| compound | space group | case | method | remark | result |
|---|---|---|---|---|---|
| MgGaAl | Imma, No. 74 | - | HISS | - | calculated E_gap 0.00 eV |
| KLaTl2I6 | R3, No. 146 | - | evGW@r²SCAN | - | calculated E_gap 5.62 eV |
| Pb4CdSTe4 | R-3m, No. 166 | - | DD-r²SCANH | - | calculated E_gap 0.87 eV |
| Ta3MoSnP3 | Amm2 | on the lattice of Ta3MoAsP3 | PBEsol | - | electronic density of states near the Fermi level (within about 0.2 eV) 0.380 states/eV per atom |
| LiCuGa2Se4 | I-4, No. 82 | +1.5% uniaxial deformation along [110], cell otherwise fixed | HSE06 | - | calculated smallest valence-to-conduction band gap at the same k-point 2.045 eV |
| Y2Ni2Te | P-6m2 | +2% biaxial strain in the (0001) plane, other dimensions held | AM05 | - | electronic density of states near the Fermi level (within about 0.2 eV) 1.196 states/eV per atom |
| HfZrCrMo3 | R3m, No. 160 | - | r2SCAN | - | ρ 9.763 g/cm3; nearest-neighbor distance averaged over all atoms 2.763 Å; unit-cell parameter a 5.313 Å; c 12.72 Å; mean Cr–neighbor distance (6 nearest neighbors) 2.617 Å; mean Mo–neighbor distance (6 nearest neighbors) 2.643 Å |
| CsKAu2F8 | Imm2 | - | PET-MAD-S 1.6 (machine-learned potential) | without LO-TO splitting | highest Γ-point phonon frequency 588 cm^-1 |
| HfS3 | P21/m | +5.4% shear strain between [100] and [010] | MACE-MPA-0+D3(BJ) (machine-learned potential) | - | strain-induced change in total energy 6.196 meV per atom; shear stress τ 1.851 GPa |
| LiPtGa2 | Fm-3m | - | r²SCAN+rVV10 | - | formation enthalpy -0.66 eV atom⁻¹ |
| Mg3Ag2In | P4/mmm, No. 123 | - | HSE06 | doubtful: it relaxed to a cell whose proportions differ from the given one's by over 8% | V/N 19.9 Å^3/atom |
| In5GaAs6 | C222, No. 21 | - | PBEsol | - | lowest q = 0 optical phonon frequency ν_opt (minus sign if imaginary) 48.47 cm^-1; direction-averaged lattice contribution to the thermal conductivity at room temperature 14.15 W m⁻¹ K⁻¹; κ_l,avg (300 K, no isotope scattering) 14.17 W m⁻¹ K⁻¹ |
| Sc2InGaN4 | C2/m | - | r2SCAN | - | V/N 11.3 Å^3/atom |
| ordered Ga0.5Al0.5N | Pmn21, No. 31 | - | LDA | - | V/N 10.7 Å^3/atom |
| CsGeSbI6 | P312, No. 149 | - | PBEsol | - | V/N 48.4 Å^3/atom |
| Ta3Sn2PbSe6 | P-62m, No. 189 | - | HSE06 | - | V/N 23.8 Å^3/atom |